First-principles data

formula  symmetry  system  method  result
CaSc2O4  Fd-3m  -  DFT (PBEsol)  relative permittivity ε_r (electronic contribution, averaged over directions) 4.114; long-wavelength refractive index n_∞ averaged over polarisation directions 2.028; linear birefringence (e-ray index minus o-ray index) 0.000
GaAl₂N₃  Immm  under uniaxial strain of -2.4% in the [010] direction  r2SCAN meta-GGA  atomic volume 8.6 Å³/atom
NiTe₅  P2/m  -  r2SCAN meta-GGA  atomic volume 28.9 Å³/atom
M-fergusonite lutetium niobate  -  under uniaxial strain of +2.4% in the [100] direction  r2SCAN meta-GGA  longest Lu bond length in the first coordination shell 2.354 Å; average transverse strain -0.982 %